At the HSE06 level, the point defect Au_{Si} in c-silicon (charge 0, spin 1/2, about C1 symmetry, nucleus: Si with 4 Si at 2.35 to 2.36 Å, 5.96 Å from the atom with the most spin) (remark: not the lowest state that a search found; the ground state is unsure; the isotropic part lacks core polarization) shows a principal ²⁹Si hyperfine value (smallest in size) of -12.6 MHz, a principal ²⁹Si hyperfine value (middle in size) of -13.2 MHz and a principal ²⁹Si hyperfine value (largest in size) of -23.6 MHz.